Simulation summary

formula	space group	method	total magnetic moment per atom [Bohr magnetons per atom]
Tl3Y3UTe8	R-3m	r²SCAN+rVV10	0.13